DFT results

1. underdense amorphous InGaZnO<sub>4</sub> of density 5.24 g/cm³, O atom (bonded to 2 In, 1 Ga and 1 Zn; 2.83 Å from the defect) at an O vacancy (charge 0; the missing O was bonded to 1 In, 2 Ga and 1 Zn; nearest metals Zn at 1.7 Å, Ga at 1.8 Å, Ga at 1.9 Å, In at 2.5 Å and Zn at 3.7 Å): DFT-r2SCAN (remark: such values missed their lab check; a learned potential made the glass) ¹⁷O quadrupole coupling constant (C_Q) 3.81 MHz, EFG asymmetry parameter η 0.36
2. O-vacancy defect in a-In-Ga-Zn-O of metal composition In:Ga:Zn = 1:1:4 (atomic), 156-atom sample no. 1: r2SCAN + transition-state theory (remark: a learned potential made the glass; not checked against measurements) log10 of the defect diffusion coefficient in cm²/s for charge state +2 at 100 °C -22.3, log10 of the defect diffusion coefficient in cm²/s for charge state +2 at 200 °C -17.9, log10 of the defect diffusion coefficient in cm²/s for charge state +2 at 300 °C -15.1, log10 of the defect diffusion coefficient in cm²/s for charge state +2 at 400 °C -13.1
3. bare α-quartz SiO2(0001), closed by siloxane bridges, etch step (*O)4Si + HF(g) + HF(g) → (*O)3SiF + *OH + HF(g) (HF breaking the Si-O back bond, with a second HF as the proton's relay), 1.44 nm² cell: r2SCAN+rVV10 change in supercell dipole along the outward surface normal, from the pre-reaction surface to the post-reaction surface free of gaseous products -0.10 e Å
4. amorphous phase of In-Ga-Zn-O with 3:1:1 cation stoichiometry, O atom (neighbours Ga at 1.85 Å (which has 3 O), Zn at 2.03 Å (5 O), In at 2.26 Å (6 O), In at 2.33 Å (5 O); 2.81 Å from the defect) at an O vacancy holding one H (charge +1; as H on metal; the missing O was bonded to 2 In, 1 Ga and 1 Zn; nearest metals Ga at 1.9 Å, In at 2.4 Å, In at 2.5 Å, Zn at 2.6 Å and In at 3.4 Å): DFT-r2SCAN (remark: such values missed their lab check; a learned potential made the glass) ¹⁷O quadrupole coupling constant (C_Q) -3.42 MHz, EFG asymmetry parameter η 0.58
5. HfO<sub>2</sub>, primary O recoil, monoclinic baddeleyite structure, axes a < b < c, β = 99°, bonded to 4 Hf, 192-atom cell at 0 K, kicked about 3° off [001], 50° from pointing at a bonded neighbour, on a line that passes 0.2 Å from the O atom 2.6 Å ahead, one trajectory after a recoil of 20.6 eV: r2SCAN molecular dynamics (remark: may be off, as a trajectory didn't conserve energy well) PE at 314.03 fs, referenced to the perfect lattice 13.70 eV, PE at 467.78 fs, referenced to the perfect lattice 12.19 eV, PE at 704.02 fs, referenced to the perfect lattice 8.80 eV
6. aqueous cleavage of the Si-As bond of SiH2(OH)-AsH2 (a cluster model of arsenic-doped silicon) by HF, 3 further explicit waters, etchant at 1 mol/L, associative path: LC-ωPBE-D3(BJ)/SMD//B3LYP-D4 (remark: this method missed its lab check) ΔG<sub>RC</sub> relative to isolated reactants (T = 25 °C) 23.0 kJ/mol, free energy of TS1 with respect to the isolated reactants at 25 °C (Si–F formation with 2 H transfers) 52.6 kJ/mol, ΔG<sub>IM</sub> relative to the sum of the isolated reactants (adduct intermediate, T = 25 °C) 49.8 kJ/mol, ΔG<sub>TS2</sub> (Si-As breaking + 2 H transfers, T = 25 °C, relative to the free reactants) 54.4 kJ/mol, relative Gibbs energy of the post-reaction complex (25 °C, separated reactants as zero) -58.3 kJ/mol
7. gas-phase ligand-exchange reaction WF<sub>6</sub> + Al(CH<sub>3</sub>)<sub>3</sub> → W(CH<sub>3</sub>)F<sub>5</sub> + Al(CH<sub>3</sub>)<sub>2</sub>F: PBE0-D3(BJ)//ωB97X-D3(BJ) (remark: not checked against measurements) enthalpy barrier at 298 K with respect to the free reactants on the singlet potential energy surface 18.5 kJ/mol
8. the 180° domain wall on (10-10) in wurtzite MgSe, the zigzag inversion boundary IDB*: r2SCAN+rVV10 mean Mg bond length in the bulk-like region of a domain 2.567 angstrom, ⟨d(Mg)⟩ at the DW 2.564 angstrom, avg. Mg bond length, DW migration TS 2.550 angstrom